When the etch reaction FeF3(s) + 3 HCl(g) → FeCl3(g) + 3 HF(g) of FeF$_{3}$ bulk [R-3c] is calculated with RPBE//r2SCAN+rVV10 (remark: only r2SCAN+rVV10 has a lab check's verdict), the overall reaction energy per atom removed is 0.25 eV. We ran rev-vdW-DF2 on the dissociation of adsorbed Al(CH$_{3}$)$_{2}$Cl into adsorbed Al(CH$_{3}$)$_{2}$ and Cl on CO-precovered Al/Co-terminated CoAl(110) (6.6 CO/nm²) (surface cell area 0.91 nm²) (remark: this method missed its lab check on clean surfaces' barriers; it binds differently on the clean surface; the clean surface's value is doubtful) and found that its energy of the transition state less that on the clean surface, both relative to the gas is 1.16 eV. When a cubic-derived (Fm-3m) ZrO$_{2}$ (111) film with 5 layers of metal ions and vacuum on both sides (HF coverage of 1 per 45 Å² on each side) is calculated with r2SCAN+rVV10 (remark: not checked against measurements; the film left that phase as it relaxed, and what it became depends on the search), the change from the bulk in the spacing between cation layers 1 and 2 (counted from the surface, mean of both faces) is 2.1 % and the change from the bulk in the spacing between cation layers 2 and 3 (counted from the surface, mean of both faces) is 1.9 %. When an O atom (bonded to 1 In, 1 Ga and 2 Zn at 1.97 to 2.22 Å) in a-In–Ga–Zn–O with cation ratio In:Ga:Zn = 1:2:1 (melt-quench model no. 8, without defects) is calculated with LAK on r2SCAN geometries (remark: such values missed their lab check; a learned potential made the glass), the quadrupole coupling C_Q of ¹⁷O is 2.29 MHz. When Zr-for-Si substitution at the Si-terminated CoSi$_{2}$(111)/Ta-terminated TaN(0001) (WC-type) CSL interface (area per solute 0.86 nm², supercell with 7:12 surface cells, rotation angle 10.9°, in-plane strains in TaN of -2.2% and -2.2%) is calculated with RPBE (remark: the same calculation in r2SCAN missed its lab check; an idealized interface, with no sites tried inside the TaN; the conductor would break within itself first), the Rice-Wang change in the work of separation per solute atom (negative if embrittling) (solute on the CoSi2 fracture surface) is 0.76 eV. When sp²-bonded a-BN with one extra Sb atom (defect charge +2, E$_{F}$ at mid-gap, mean over cells (lowest-energy site in each)) is calculated with DD-PBE0 on r2SCAN geometries (remark: not checked against measurements; the glass is a bond-switching model; the glass settled further in some cells), the solution energy (against a free Sb atom) is -0.04 eV. When N on O's site near the interface of amorphous HfO2 on amorphous In3GaZn2O8 (0.5 Å into the amorphous In3GaZn2O8 from interface 1) is calculated with HSE06 (remark: one site in one model; a metastable level; the glass itself may hold the carrier; includes a wider rearrangement of the stack; its depth differs with its charge; this method missed its lab check), the transition level above valence band of amorphous In3GaZn2O8 (+5/+4) is 2.02 eV and the transition level above valence band of amorphous In3GaZn2O8 (+4/+3) is 1.47 eV. We ran ωB97M-V/SMD//B3LYP-D4 on Zr–N bond cleavage in ZrF$_{3}$-NHZr(OH)$_{3}$ (a cluster model of an oxidized zirconium nitride surface) by OH⁻ in aqueous solution (hydrolysis in 1 M etchant with 3 extra explicit solvent waters) (remark: this method missed its lab check; the change with temperature is unreliable; the metal has fewer neighbors than in many solids, so may react far more easily than its film; the metal may hold too few waters; ωB97M-V's barriers on metals are below measured ones; forms with a further bridge, which can be much lower, were left out) and found that its Gibbs energy barrier at 80 °C (largest rise from the reactants or any minimum reached first) is 83.3 kJ/mol and its log10 of the Eyring rate per bond in s⁻¹ (80 °C, 1 mol/L of etchant) is 0.5.